Calculated properties

With r2SCAN+rVV10, we obtain for cubic Lu2Ge2O7 a minimum surface energy among terminations of the (001) plane of 2.001 J/m2. Calculations on IrMoTi2 (#225) with r²SCAN yield a mean atomic volume of 15 Å³ per atom.